1. an isolated pair of neutral Li and Ag atoms, lowest electronic state found, positive if the Ag end is positive: scalar-relativistic r²SCAN dipole moment μ at an interatomic distance of 0.35 Å -1.80 D, dipole moment μ at an interatomic distance of 0.4 Å -1.91 D, dipole moment μ at an interatomic distance of 0.45 Å -2.04 D, dipole moment μ at an interatomic distance of 0.5 Å -2.20 D, dipole moment μ at an interatomic distance of 0.6 Å -2.78 D, dipole moment μ at an interatomic distance of 0.7 Å -3.92 D